Computed values

## MnP-type platinum silicide, under uniaxial strain of +1% in the [100] direction
MACE-MPA-0 (machine-learned potential) results
E_strain: 0.871 meV per atom
stress along the uniaxial loading direction (positive for tension): 1.803 GPa

## Pd2HgAg (C2/m), +1% biaxial strain in the (010) plane
MACE-MPA-0 (machine-learned potential) results
E_strain: 1.700 meV per atom
average in-plane normal stress (+ tensile, − compressive): 1.573 GPa

## Ge5SiN8 (F-43m), +2% biaxial strain in the (111) plane
PET-MAD-S 1.6 (machine-learned potential) results
E_strain: 14.52 meV per atom
average in-plane normal stress (+ tensile, − compressive): 11.69 GPa

## SrCd2As2 (P-3m1, trigonal), +3% axial strain along [1-100] at fixed cross-section
PET-MAD-S 1.6 (machine-learned potential) results
E_strain: 6.632 meV per atom
stress along the uniaxial loading direction (positive for tension): 2.668 GPa

## ordered Ta0.5Nb0.5P (Imm2, orthorhombic), ε_biax = +2% in the (001) plane, all other strains zero
PET-MAD-S 1.6 (machine-learned potential) results
E_strain: 16.18 meV per atom
average in-plane normal stress (+ tensile, − compressive): 7.922 GPa

## Pt4Pd (C2/m, monoclinic), (001)-plane biaxial strain: -1%
EAM (force field) results
E_strain: 2.663 meV per atom
average in-plane normal stress (+ tensile, − compressive): -2.849 GPa

## cubic double perovskite BYNO, ε_biax = +1% in the (111) plane, all other strains zero
DFT-PBE results
E_strain: 2.917 meV per atom
average in-plane normal stress (+ tensile, − compressive): 2.975 GPa

## TaNbMoP3 (R3, rhombohedral), (10-10)-plane biaxial strain: -1.6%
SevenNet-0 (machine-learned potential) results
E_strain: 7.519 meV per atom
average in-plane normal stress (+ tensile, − compressive): -4.759 GPa

## PbZrO3 (Amm2), +2% biaxial strain in the (001) plane, other dimensions held
DFT-PBE results
E_strain: 10.61 meV per atom
average in-plane normal stress (+ tensile, − compressive): 5.775 GPa

## ordered Si0.5Ge0.5 (Pmma, orthorhombic), under uniaxial strain of +3.6% in the [001] direction
DFT-PBE results
E_strain: 9.234 meV per atom
stress along the uniaxial loading direction (positive for tension): 3.848 GPa

## 4H-germanium (P63/mmc, hexagonal), +3.6% shear deformation between [1-100] and [11-20]
GFN1-xTB (tight binding) results
E_strain: 3.158 meV per atom
shear component of the stress tensor: 1.129 GPa

## ordered W0.5Mo0.5S2, 2D sheet, uniaxial strain of -1.5% parallel to the shortest primitive vector
MACE-MPA-0 (machine-learned potential) results
E_strain: 3.164 meV per atom
σ_2D (uniaxial, tensile positive): -2.320 N/m

## ordered Mg0.25Zn0.75O (P3m1, trigonal), under uniaxial strain of -3% in the [0001] direction
SevenNet-0 (machine-learned potential) results
E_strain: 4.519 meV per atom
stress along the uniaxial loading direction (positive for tension): -3.704 GPa

## TaTi2C2Si (P3m1, trigonal), +4.5% shear deformation between [1-100] and [11-20]
DFT-PBEsol results
E_strain: 9.200 meV per atom
shear component of the stress tensor: 5.587 GPa

## ordered Hf0.25Ti0.75O2 (C222, orthorhombic), under uniaxial strain of +1.5% in the [100] direction
DFT (LDA) results
E_strain: 1.288 meV per atom
stress along the uniaxial loading direction (positive for tension): 2.377 GPa

## Ba2ZrSnO6 (P4/mmm, tetragonal), (100)-plane biaxial strain: +3%
DFT-PBEsol results
E_strain: 24.27 meV per atom
average in-plane normal stress (+ tensile, − compressive): 8.676 GPa

## Cs2MnFeS4 (Imm2, orthorhombic), (001)-plane biaxial strain: -2%
PET-OMat-S (machine-learned potential) results
remark: not the ground state
E_strain: 2.220 meV per atom
average in-plane normal stress (+ tensile, − compressive): -0.657 GPa

## ordered Sn0.5Ge0.25Si0.25 (C2/m, monoclinic), ε_biax = +4.5% in the (100) plane, all other strains zero
PET-MAD-S 1.6 (machine-learned potential) results
E_strain: 42.82 meV per atom
average in-plane normal stress (+ tensile, − compressive): 4.973 GPa

## MoCrO4 (Cmm2, orthorhombic), under uniaxial strain of -1% in the [100] direction
MACE-MPA-0 (machine-learned potential) results
remark: doubtful: it relaxed to a cell whose proportions differ from the given one's by over 8%
E_strain: 1.457 meV per atom
stress along the uniaxial loading direction (positive for tension): -4.179 GPa

## CuAu-ordered Ga2PAs (P-4m2), -3% biaxial strain in the (001) plane
GFN1-xTB (tight binding) results
E_strain: 13.93 meV per atom
average in-plane normal stress (+ tensile, − compressive): -3.291 GPa

## 24R-silicon carbide, (0001)-plane biaxial strain: -3%
Tersoff (force field) results
E_strain: 36.64 meV per atom
average in-plane normal stress (+ tensile, − compressive): -19.89 GPa

## Ge2SiN4 (I-42d, tetragonal), (001)-plane biaxial strain: -3.6%
DFT-PBEsol results
E_strain: 23.42 meV per atom
average in-plane normal stress (+ tensile, − compressive): -8.867 GPa

## PtNi5 (Cmmm, orthorhombic), under uniaxial strain of -1% in the [001] direction
MACE-MPA-0 (machine-learned potential) results
E_strain: 0.579 meV per atom
stress along the uniaxial loading direction (positive for tension): -1.559 GPa

## ordered Hf0.5Zr0.5S2 (P-3m1, trigonal), (0001)-plane biaxial strain: +3%
r2SCAN+rVV10 results
E_strain: 20.36 meV per atom
average in-plane normal stress (+ tensile, − compressive): 4.692 GPa